Task: estimate the ωB97X-D3(BJ) result for the reactant complex of the gas-phase reaction Hf(N(CH3)2)4 + C6H5OH → Hf(OC6H5)(N(CH3)2)3 + HN(CH3)2 (singlet; second reactant: a molecular model of a phenolic hydroxyl; surface modeled: an oxidised carbon mask, or a resist).
Answer: distance between the H and N atoms that become bonded in the reaction 1.80 Å and Mayer bond order of the new H–N bond made by the reaction 0.08